Computed values

At the rev-vdW-DF2 level, the (010) surface of Sr2PdAuIn4 in Amm2 (4.6 Å film) shows a work function φ of 3.51 eV.
According to BEEF-vdW, Pt substituting for Au in Sr2AuZn5 in P21/m (1 in 4) (remark: doubtful: it includes the strain energy of another functional's geometry) has a substitutional energy of -0.33 eV.
At the PBEsol level, Ca incorporated on the K sublattice (7-fold site) in K2HSBr in P21/m, monoclinic (1 in 12) shows an average nearest-neighbor distance at the 7-coordinate dopant site of 2.908 angstrom and a relative variation of the volume per atom of 0.897 %.
At the SevenNet-l3i5+D3(BJ) (machine-learned potential) level, Te incorporated on the S sublattice in MgCu2SiSSe3 in Cm, monoclinic (1 in 4) shows a substitutional energy of 1.35 eV.
At the MS-B86bl level, BeGeSb2 (110) in I-42d, tetragonal (8.2 Å film) shows an electron affinity of 4.55 eV.
According to r2SCAN+SOC, Sr incorporated on the Ba sublattice in K2NiF4-type Ba2SnO4 (1 in 10) (remark: doubtful: it includes the strain energy of another functional's geometry) has a substitutional energy of 0.03 eV.
According to r²SCAN, Pt incorporated on the Ir sublattice in Zr2V3Ir in R-3m, rhombohedral (25% Pt) (remark: doubtful: the average over energy may be far from the value at the Fermi level itself, and can even change the other way) has a N(E) within ~0.4 eV of EF of 0.793 states/eV per atom.
According to HSE06, Mo2AlC in R3m has a calculated energy gap of 0.00 eV.
According to PBEsol, Ta incorporated on the Nb sublattice in Ti4Nb4Rh in I4/mmm, tetragonal (1 in 12) has a N(E) within ~0.4 eV of EF of 1.330 states/eV per atom.
According to PBEsol, Rb3K2AgSb2 in R-3m, rhombohedral has an average volume per atom of 38.2 Å³ per atom.
At the HSE06 level, Cd2Hg2ZnS5 (100) in I-4m2, tetragonal (8.1 Å film) shows a calculated energy gap of 2.09 eV.
According to r²SCAN, Be substituting for Co in CoPt3 in Pm-3m (1 in 8) has a substitutional energy of -0.47 eV.
At the HSE12 level, Zn3In (110) in Cmcm, orthorhombic (9.7 Å film) (remark: doubtful) shows a N(E) within ~0.2 eV of EF of 0.277 states/eV per atom.
At the PBEsol level, Ni incorporated on the Zn sublattice in CaZnGe in P63/mmc, hexagonal (1 in 8) shows a N(E) within ~0.4 eV of EF of 0.367 states/eV per atom.
At the HSE06 level, Te incorporated on the I sublattice (3-fold site) in RbBeI3 in C2/m, monoclinic (1 in 18) shows an a of 13.12 angstrom, a b-axis lattice constant of 10.24 angstrom, a lattice parameter c of 6.156 angstrom, an average nearest-neighbor distance at the 2-coordinate dopant site of 2.432 angstrom and a relative variation of the volume per atom of -0.498 %.
According to HISS, MgSnSi2O6 (001) in C2/c, monoclinic (5.1 Å film) has a calculated energy gap of 5.90 eV.